Calculations on the reaction O-H* + Al2Me6 → O-Al2Me5* + CH4 (first ligand exchange) on (101) surface of α-cristobalite SiO2 with 4.9 Q³ silanols per nm² (1.63 nm² cell) with HSE06-D3(BJ)//r2SCAN+rVV10 with a ωB97M-V cluster correction (remark: not checked against measurements) yield an adsorption energy before reaction (negative if bound) of -0.75 eV, a reaction energy (from the separated reactants to the separated products) of -2.62 eV, a reaction energy (from the separated reactants to the adsorbed products, before desorption) of -2.77 eV and a desorption energy of the gaseous product of 0.16 eV.